Q: What does r2SCAN+rVV10 give for one Mo atom on free-standing monolayer 1H-MoSe2 with a vacancy of one Mo and all its six Se neighbours (remark: this method missed its lab check; the empty opening is metastable)?
A: The binding energy at the most stable site, relative to the free atom (positive = bound) is 6.86 eV, the transition-state energy relative to the isolated atom, for passage through the sheet is -5.86 eV, the most favorable site energy measured from bulk molybdenum is -0.87 eV, the E_TS for penetration vs. bulk Mo is 0.13 eV, the most favorable site energy, adatom on the perfect sheet as reference is -5.89 eV and the saddle-point energy for permeation through the sheet, relative to an adatom on the pristine sheet is -4.89 eV.

Q: What does rev-vdW-DF2 give for the band of the bend of OH bonded to Hf (one mode per cell) at the reacting site before the step O-H* + MoO2Cl2 → O-MoO2Cl* + HCl on hydroxylated monoclinic HfO2(-111), with 2.3 terminal OH and 2.3 bridging OH per nm² (1.3 nm² cell) (remark: such values missed their lab check in r2SCAN+rVV10)?
A: The harm. freq. is 682 cm-1.